DFT results

We ran LDA on an isolated sheet of ReMoS$_{4}$ and found that its electron work function is 4.7 eV.
When an isolated sheet of CrTe$_{2}$ (chromium ditelluride) (-0.8% uniaxial strain along a shortest lattice vector) is calculated with LDA, the electron work function is 5.3 eV.
When an isolated sheet of SnCuO$_{2}$ (+1.6% biaxial strain in its plane) is calculated with GGA-PBEsol, the electron work function is 5.2 eV.
We ran WC on an isolated sheet of W$_{4}$Te$_{3}$S$_{5}$ (-0.75% biaxial strain in its plane) (remark: doubtful) and found that its electron work function is 5.0 eV.
When an isolated sheet of TaS$_{2}$ (tantalum disulfide) (+2% biaxial strain in its plane) is calculated with GGA-PBE, the electron work function is 6.0 eV.
When an isolated sheet of WTaSe$_{4}$ (+1.5% biaxial strain in its plane) is calculated with r²SCAN, the electron work function is 5.5 eV.
When a sheet of YCl is calculated with rSCAN, the electron work function is 4.6 eV.
We ran r²SCAN on an isolated sheet of C (carbon) (-2.4% biaxial strain in its plane) (remark: doubtful) and found that its electron work function is 4.0 eV.
We ran GGA-PBE on an isolated sheet of TaMoSe$_{4}$ (on the lattice of HfTaSe4) and found that its electron work function is 5.0 eV.
We ran r²SCAN on a sheet of TiTe2 and found that its electron work function is 5.0 eV.
We ran LDA on an isolated sheet of MnPS$_{3}$ (manganese phosphorus trisulfide) (on the lattice of MnPSe3) and found that its electron work function is 5.4 eV.
When an isolated sheet of ReMoSe$_{4}$ (on the lattice of MoReS4) is calculated with GGA-PBEsol, the electron work function is 4.2 eV.
When a sheet of NbSe2 is calculated with GGA-PBE, the electron work function is 5.5 eV.
We ran HSE on an isolated sheet of SnTiSSe$_{3}$ and found that its electron work function is 5.9 eV.
We ran BLYP on an isolated sheet of MoWTe$_{4}$ and found that its electron work function is 4.2 eV.
When a sheet of VWSe4 (+1% biaxial strain in its plane) is calculated with vdW-DF-cx, the electron work function is 5.5 eV.